HSE06 hybrid DFT predicts that tin at the gallium position next to zinc at the gallium position in β-gallia in C2/m (most stable geometry for each charge state) (remark: the pair may not be bound; the supercell may bias an open shell's anisotropy; its two charges lie on unlike sites or axes; a charge isn't stable at this strain; not checked against measurements) has a thermodynamic transition level ε(+2/+1) relative to the valence band maximum under +2% biaxial strain in the (001) plane of 0.434 eV.